{"compound": "amorphous In-Zn oxide (In:Zn = 2:1)", "system": "O atom (of a hydroxyl; neighbours Zn at 2.05 Å (which has 4 O), In at 2.21 Å (6 O), Zn at 2.30 Å (5 O); H at 0.996 Å; 1.0 Å from the defect) at interstitial H (charge +1; as a hydroxyl; nearest metals Zn at 2.4 Å, In at 2.7 Å, In at 2.7 Å, Zn at 2.8 Å and In at 2.9 Å), 1 eV broadening, energy scale calibrated to ZnO's measured peak", "method": "r2SCAN with half a core hole", "remark": "not checked against measurements; a learned potential made the glass; includes a lasting rearrangement of the glass", "O K-edge XANES peak height (absolute cross section, peak 1 of 2) [Mb]": 0.97, "peak absorption cross section at the oxygen K edge (2nd peak out of 2) [Mb]": 1.46}
{"compound": "gaseous BF2(NH3)", "system": "name: amminedifluoroboron", "method": "binary-encounter-Bethe (BEB) theory on G0W0 levels//ωB97X-D3(BJ)", "remark": "not checked against measurements", "electron-impact total ionization cross section (TICS) at 50 eV [Å²]": 6.45, "electron-impact total ionization cross section (TICS) at 70 eV [Å²]": 7.24, "electron-impact total ionization cross section (TICS) at 100 eV [Å²]": 7.43, "electron-impact total ionization cross section (TICS) at 200 eV [Å²]": 6.42, "electron-impact total ionization cross section (TICS) at 500 eV [Å²]": 4.06, "electron-impact total ionization cross section (TICS) at 1000 eV [Å²]": 2.54}
{"compound": "α-cristobalite SiO2(101) with 4.9 single silanols per nm²", "system": "reaction O-H* + MnCp2 → O-Mn(C5H5)* + CpH (first ligand exchange), 1.63 nm² cell", "method": "HSE06-D3(BJ)//r2SCAN+rVV10", "remark": "r2SCAN+rVV10 missed its lab check on barriers; a spin crossing wasn't calculated", "transition-state energy relative to the adsorbed state [eV]": 0.04, "transition state energy with respect to the isolated reactants [eV]": -0.52, "reverse activation barrier measured from the adsorbed final state [eV]": 0.60, "overall activation energy, largest rise from any state to a later one, with desorption included [eV]": 0.63}
{"compound": "amorphous InGaZnO₄ with a surface OH density of 6.9 nm⁻²", "system": "reaction OH* + H2S → SH* + H2O (surface group's replacement), cell area 1.16 nm²", "method": "RPBE//r2SCAN+rVV10", "remark": "not checked against measurements; a higher saddle may lie on the way; one patch of a glass that a learned potential made; other bonds change too; the saddle covers only a later part of the step", "largest minimum-to-saddle energy rise [eV]": 0.36, "E_TS relative to the separated reactants [eV]": 0.61, "overall activation energy (maximum energy increase from any state to any later state, including desorption) [eV]": 0.64}
{"compound": "cubic Y₂O₃", "space_group": "#206", "system": "bismuth substituting for yttrium, charge -3, spin 1/2, on the Y site with 6 O at a mean 2.28 Å, about C1 symmetry, nucleus: O with 3 Y at 2.13 to 2.25 Å, 2.85 Å from the atom with the most spin", "method": "HSE06", "remark": "this charge is never the stable one", "¹⁷O HFC principal value A_ii (lowest in magnitude) [MHz]": -38.1, "principal component of A(¹⁷O) with the second-largest magnitude [MHz]": -38.5, "¹⁷O principal hyperfine coupling constant (largest in magnitude) [MHz]": -69.0, "core spin-polarisation contribution to A_iso(¹⁷O) [MHz]": 8.02}
{"compound": "bare (111)-oriented palladium surface", "system": "O atom (bonded to C, and to Pd of the surface) of intact adsorbed Mo(CO)6, adsorbate coverage of 0.95 per nm²", "method": "RPBE ΔSCF on r2SCAN+rVV10 geometries", "remark": "not checked against measurements; at best metastable, as a reacted form is lower", "O 1s XPS chemical shift (work function of the adsorbate-free surface added) from O bound to C in gas-phase molybdenum hexacarbonyl [eV]": -3.75}
{"compound": "Ge–Si bond cleavage in GeH₃-SiH₃ (a cluster model of SiGe) by NH₂O⁻ in aqueous solution", "system": "with 3 extra water molecules treated explicitly, 1 mol L⁻¹ etchant, direct pathway involving no adduct", "method": "ωB97M-V/SMD//B3LYP-D4", "remark": "this method missed its lab check; ωB97M-V's barriers for Ge and SiGe are far above those from measured etch rates", "largest free energy barrier at 25 °C measured from the reactants or any preceding minimum [kJ mol⁻¹]": 119.7, "log10 of the pseudo-first-order Eyring rate constant per bond in s⁻¹ at 25 °C and 1 mol/L etchant": -8.2, "decimal logarithm of the second-order Eyring rate coefficient per bond in dm³ mol⁻¹ s⁻¹ at 25 °C and infinite dilution": -8.2}
{"compound": "AlN", "system": "vacancy–boron complex (V_N–B_Al), spin state with total moment 1 μB for defect charge -2 and 0 μB for defect charge -3, metastable form of the defect at charge -2", "method": "HSE06 + one-dimensional multiphonon theory", "remark": "it has rearranged away from the named sites; one charge is never the lowest (negative U); the same atoms are lower as another defect; such values missed their lab check badly, and real capture can be far faster", "electron capture cross-section σ_n at room temperature via direct multiphonon emission, defect charge q = -2 before capture [cm²]": 1.1e-19, "electron capture cross-section σ_n at 150 K via direct multiphonon emission, defect charge q = -2 before capture [cm²]": 7e-21, "electron capture cross-section σ_n at 450 K via direct multiphonon emission, defect charge q = -2 before capture [cm²]": 3.7e-19, "direct multiphonon rate coefficient for electron capture at room temperature into the defect with initial charge q = -2 [cm³/s]": 2.3e-12, "activation energy of the electron capture cross-section near 300 K, charge state -2 [eV]": 0.09}
{"compound": "In-Ga-Zn oxide (amorphous, 1:3:2 metal atomic ratio)", "system": "O atom (neighbours Ga at 1.87 Å (which has 4 O), Ga at 1.95 Å (5 O), Zn at 1.96 Å (4 O)), pristine structure from quench run 6, 1 eV line broadening, absolute energy scale set by the measured peak of ZnO", "method": "LAK with a full core hole on r2SCAN geometries", "remark": "such values missed their lab check; a learned potential made the glass", "leading-edge position of the O K-edge XAS at σ_abs = 0.25 Mb [eV]": 532.31, "absorption-weighted mean photon energy ⟨E⟩ at the O K edge from 528 to 548 eV [eV]": 538.34, "E_peak (O K-edge XAS, peak 1 of 3) [eV]": 534.8, "absorption peak position E_peak at the O K edge (peak 2 of 3) [eV]": 536.9, "hν at O K-edge XAS peak 3 of 3 [eV]": 539.7}
{"compound": "bilayer of GaSe-type GaInSe2 (Se-In-Ga-Se from the bottom) on ZrSe2 in AbC BaaB stacking", "system": "anion positions in capital letters, lowest plane first, strained to remove the lattice mismatch", "method": "r2SCAN+rVV10", "remark": "not checked against measurements", "VB edge position at Γ relative to E_vac on the upper side [eV]": -5.822, "VBM weight on layer 1 from the bottom [%]": 96, "VBM weight on layer 2 from the bottom [%]": 4, "CB edge position (M point) vs. top vacuum level [eV]": -4.879, "proportion of the conduction-band-edge state localised in layer 1 from the bottom [%]": 99, "proportion of the conduction-band-edge state localised in layer 2 from the bottom [%]": 1}
{"compound": "In-Ga-Zn oxide (amorphous, 4:1:1 metal atomic ratio)", "system": "In atom (bonded to 5 O at 2.06 to 2.26 Å), defect-free, melt-quenched sample 5", "method": "HSE06 on r2SCAN geometries", "remark": "such values missed their lab check, which had only other elements; a learned potential made the glass", "C_Q(¹¹⁵In) [MHz]": 162}
{"compound": "amorphous In-Zn mixed oxide with a molar In-to-Zn ratio of 1:2", "system": "O atom (bonded to 4 Zn; 2.55 Å from the defect) at an O vacancy (charge +2; the missing O was bonded to 1 In and 3 Zn; nearest metals Zn at 1.9 Å, Zn at 2.3 Å, In at 2.3 Å, Zn at 2.6 Å and Zn at 2.9 Å)", "method": "LAK on r2SCAN geometries", "remark": "such values missed their lab check; a learned potential made the glass", "oxygen-17 quadrupolar coupling C_Q [MHz]": 3.16}
{"compound": "Zn at the Σ3 (110) twist grain boundary in bcc Mo", "system": "substituting for Mo, 4.75 solute atoms per nm²", "method": "LAK + Landauer transport", "remark": "the same calculation in r2SCAN missed its lab check on pure metals' clean boundaries; may not be converged", "change in specific resistance relative to the clean grain boundary [fΩ m²]": 0.334, "AR [fΩ m²]": 1.13, "average probability of electron reflection [%]": 55.6, "G/A (Landauer) [×10¹⁵ S/m²]": 0.4937}
{"compound": "BCl₃ on F-passivated α-Al₂O₃(0001) with 5.1 terminal and 5.1 bridging F per nm²", "system": "molecular adsorption, coverage 0.73 nm⁻²", "method": "HSE06-D3//r2SCAN+rVV10", "remark": "not checked against measurements; at best metastable, as a reacted form is lower in r2SCAN+rVV10", "energy of adsorption, negative when adsorption is favorable [eV]": -0.51}
{"compound": "amorphous Al₂O₃ on the (2̄01) surface of β-Ga₂O₃", "system": "Ga atom (bonded to 5 O at 1.84 to 2.07 Å; 2.3 Å from the defect's centre; 6.9 Å into the β-Ga2O3 from the other interface) at an O vacancy (charge +2; 6.0 Å into the β-Ga2O3 from the interface) in a stack", "method": "HSE06 ΔSCF", "remark": "atoms' shifts narrowly missed their lab check; one small model of the interface; the glass has partly ordered", "total Ga 2p core-level shift referenced to the mean line of defect-free β-Ga₂O₃ [eV]": 0.86}
{"compound": "monolayer of MoS2, then modified (added Cl: 8.6 per nm²)", "system": "recoil ejection of MoCl5 from the surface, kick along the outward normal to the group MoCl5 as a whole, which has 1 Mo-S bond to the surface and whose Mo lies 1.66 Å below the highest atom, 1.40 nm² cell at 0 K, one trajectory after a recoil of 1.24 eV", "method": "r2SCAN molecular dynamics", "potential energy gain after 810.12 fs [eV]": 0.82, "potential energy gain after 958.75 fs [eV]": 0.86}
{"compound": "tetragonal ZrSiO₄", "space_group": "#141", "system": "zirconium vacancy, net spin moment: 1 μB for charge +1, 0 μB for charge 0", "method": "HISS", "remark": "such values missed their lab check", "spectral width of the emission at T = 0 K (e⁻ capture, initial q = +1) [eV]": 0.70}
{"compound": "CH₃ adsorbed on a Co/Si-terminated CoSi(100) slab already carrying 3.2 Me-amd per nm²", "system": "1.56 nm² cell, Me-amd: N,N'-dimethylacetamidinate", "method": "r2SCAN+rVV10//rev-vdW-DF2", "remark": "the same calculation in rev-vdW-DF2 missed its lab check on clean surfaces; the layer has a lower arrangement that the search missed; the slab's lower magnetic state isn't used", "E_ad (negative = bound) [eV]": -2.07}
{"compound": "Si", "system": "silicon–arsenic complex (Siᵢ–As_Si), spin state with total moment 1 μB for defect charge +2 and 0 μB for defect charge +1, metastable form of the defect at charge +1", "method": "DD-r2SCAN", "remark": "one charge is never the lowest (negative U); it has rearranged away from the named sites; the pair isn't bound at some charges; such values missed their lab check", "ΔE_rel at q = +2, initial geometry q = +1 [eV]": 0.28, "S (q = +2, from the q = +1 geometry)": 14, "1D effective phonon energy ħΩ, charge +2, +2/+1 CCD [meV]": 20, "ΔE_rel at q = +1, initial geometry q = +2 [eV]": 0.20, "S (q = +1, from the q = +2 geometry)": 13, "1D effective phonon energy ħΩ, charge +1, +2/+1 CCD [meV]": 15}
{"compound": "splitting of the silicon–hydrogen bond of Si(SiH₃)₃–H (a cluster mimicking silicon) by the F⁻ anion in water", "system": "2 additional explicit H₂O, etchant at 1 mol L⁻¹, associative reaction path", "method": "PBE0-D3(BJ)/SMD//B3LYP-D4", "remark": "this method missed its lab check", "largest free energy barrier at 25 °C measured from the reactants or any preceding minimum [kJ mol⁻¹]": 103.0, "log10 of the pseudo-first-order Eyring rate constant per bond in s⁻¹ at 25 °C and 1 mol/L etchant": -5.3}
{"compound": "aqueous cleavage of the Si-Si bond of SiF3-SiH2BH3⁻ (a cluster model of boron-doped silicon) by water", "system": "associative pathway in pure water, 3 extra explicit H2O", "method": "LC-ωPBE-D3(BJ)/SMD//B3LYP-D4", "remark": "this method missed its lab check", "free energy of the pre-reaction complex with respect to the isolated reactants at 25 °C [kJ mol⁻¹]": 25.2, "free energy of activation from the separated reactants to the first transition state at 25 °C (Si–O bond formation with 2 hydrogen transfers) [kJ mol⁻¹]": 59.7, "Gibbs free energy of the intermediate (adduct) relative to the separated reactants at 25 °C [kJ mol⁻¹]": 40.5, "free-energy change at 25 °C on going from the separated reactants to the second transition state (in which Si–Si breaks and H is transferred) [kJ mol⁻¹]": 142.8, "G_rel of the product complex (25 °C, reference: infinitely separated reactants) [kJ mol⁻¹]": -69.4}
{"compound": "hydroxylated m-ZrO₂(001) (7.5 bridging OH nm⁻²)", "system": "reaction O-Ta(NMe2)4* + H2O → O-Ta(NMe2)3(OH)* + HNMe2 (co-reactant's ligand exchange; following O-H* + Ta(NMe2)5 → O-Ta(NMe2)4* + HNMe2; the grafted Ta is bonded to two O of the surface), cell area 1.07 nm²", "method": "RPBE//r2SCAN+rVV10", "remark": "not checked against measurements", "reactant E_ad (negative for exothermic adsorption) [eV]": 0.00, "E_rxn (non-interacting reactants to non-interacting products) [eV]": -1.85, "E(separated products) − E(separated reactants) at the best site found [eV]": -2.28}
{"compound": "oxygen interstitial (O_i) in a-In-Ga-Zn-O with In:Ga:Zn = 3:1:1", "system": "at a site where it rests at charge 0 as a peroxide ion, with O bonded to Zn at 2.00 Å, In at 2.19 Å, In at 2.21 Å, and O bonded to In at 2.33 Å, In at 2.42 Å, Zn at 2.50 Å, In at 2.55 Å", "method": "HSE06 (relaxed in HSE06)", "remark": "a learned potential made the glass; not checked against measurements, and a related check on crystals missed; one site in one model; includes a lasting rearrangement of the glass", "trap depth E_c − E_t (1-/2-) [eV]": 0.89, "trap level E_t − E_v (0/2-) [eV]": 1.45, "trap level E_t − E_v (1-/2-) [eV]": 1.31}
{"compound": "gaseous InF2I", "system": "name: difluoroiodoindium", "method": "binary-encounter-Bethe (BEB) theory on G0W0 levels//ωB97X-D3(BJ)", "remark": "not checked against measurements", "electron-impact total ionization cross section (TICS) at 12 eV [Å²]": 0.322, "electron-impact total ionization cross section (TICS) at 15 eV [Å²]": 1.52, "electron-impact total ionization cross section (TICS) at 20 eV [Å²]": 3.84, "electron-impact total ionization cross section (TICS) at 30 eV [Å²]": 6.99, "electron-impact total ionization cross section (TICS) at 50 eV [Å²]": 9.87, "electron-impact total ionization cross section (TICS) at 70 eV [Å²]": 10.7}
{"compound": "RuCp2 on bare NiO(100)", "system": "molecular adsorption, coverage 0.73 nm⁻²", "method": "r2SCAN+rVV10", "remark": "no Hubbard U", "adsorbate net charge from Bader analysis [e]": 0.04, "vacuum energy level shift on adsorption [eV]": -0.44, "unsigned net spin moment of the adsorbate by Hirshfeld population analysis [μB]": 0.01}
{"compound": "wet OH⁻ etch of the Si-C bond in SiF₃-CH=CH₂ (cluster model of low-k film, as-made or plasma-exposed)", "system": "extra explicit waters: 3, etchant: 1 M, mechanism: associative, path: alternative to the lowest found", "method": "ωB97M-V/C-PCM//B3LYP-D4", "remark": "this method missed its lab check; rough, as a constrained structure stands in for a saddle", "largest free energy barrier at 25 °C measured from the reactants or any preceding minimum [kJ mol⁻¹]": 124.2}
{"compound": "Si₃N₄ capped with SiO₂", "system": "added O atom (bonded to 2 Si at 1.61 to 1.79 Å with an angle of 148°; 2.6 Å into the amorphous Si3N4 from the interface) at interstitial O (charge -2; 2.6 Å into the amorphous Si3N4 from the interface) in a stack", "method": "r2SCAN ΔSCF on HSE06 geometries", "remark": "atoms' shifts narrowly missed their lab check; one small model of the interface; includes this model's interface dipole", "O 1s core-electron binding energy shift (ΔCEBE), zeroed at the interior average of the amorphous SiO₂ film without the defect [eV]": -2.72}
{"compound": "C interstitial (C_i) near the interface, nitrided SiO₂ on 4H-SiC polar faces", "system": "1.8 Å into the amorphous SiO2 from interface 1, the Si face, (0001), of 4H-SiC against nitrided SiO2, bonded to 1 C + 1 H at charge +2, bonded to 1 C + 2 Si at charge -2", "method": "HSE06", "remark": "one site in one model; this method missed its lab check", "isotropic Si-29 hyperfine coupling constant of the atom with the largest spin density, charge state -1 [MHz]": -595.2}
{"compound": "gaseous AlCl2(iPr-amd)", "system": "name: dichloro(N,N'-diisopropylacetamidinato)aluminium", "method": "G0W0@ωB97X-D3(BJ)//ωB97X-D3(BJ)", "remark": "not checked against measurements", "binding energy of occupied level 20 counted down from the HOMO, degenerate levels counted once [eV]": 20.8, "binding energy of occupied level 21 counted down from the HOMO, degenerate levels counted once [eV]": 22.7, "binding energy of occupied level 22 counted down from the HOMO, degenerate levels counted once [eV]": 24.0, "binding energy of occupied level 23 counted down from the HOMO, degenerate levels counted once [eV]": 24.1, "binding energy of occupied level 24 counted down from the HOMO, degenerate levels counted once [eV]": 24.3, "binding energy of occupied level 25 counted down from the HOMO, degenerate levels counted once [eV]": 25.5}
{"compound": "substrate-free HfO₂ film 5 cation layers thick, cut parallel to the (101) plane of the tetragonal P42/nmc crystal", "system": "indexed in a 3.6 × 3.6 × 5.2 Å basis, double-sided HF adsorption, 1 per side per 45 Å² cell", "method": "one-shot HSE06 on r2SCAN+rVV10 orbitals and geometries", "remark": "not checked against measurements; the bare film is only metastable", "average adsorption energy E_ads per HF molecule, referenced to the clean slab (negative if favourable) [eV]": -2.271}
{"compound": "a single Ir adatom on Au(111) under 1.5% of biaxial tension", "method": "transition-state theory on r2SCAN+rVV10", "remark": "not checked against measurements; functionals disagree on its spin; the prefactor is assumed, and may be tenfold off", "exchange rate per path with a surface atom at 25 °C [s⁻¹]": 420, "exchange rate per path with a surface atom at 100 °C [s⁻¹]": 39000, "exchange rate per path with a surface atom at 250 °C [s⁻¹]": 6.8e+06, "exchange rate per path with a surface atom at 400 °C [s⁻¹]": 1.2e+08}
{"compound": "wet-chemical oxidation of the Ge-Ge bond in the germanium model cluster Ge(OH)₃-GeH₃ by aqueous H₂O₂ containing F⁻", "system": "3 more explicit waters, c(etchant) = 1 mol/L, etchant preassembled, oxidation in multiple steps", "method": "ωB97M-V/SMD//B3LYP-D4", "remark": "this method missed its lab check", "free energy of the pre-reaction complex with respect to the isolated reactants at 25 °C [kJ mol⁻¹]": 11.4, "activation free energy ΔG‡ from the isolated reactants to TS1 at 25 °C (H transfer with formation of the Ge-O bond) [kJ mol⁻¹]": 50.3, "Gibbs free energy of the intermediate (adduct) relative to the separated reactants at 25 °C [kJ mol⁻¹]": 49.4, "G_rel of the product complex (25 °C, reference: infinitely separated reactants) [kJ mol⁻¹]": -353.2}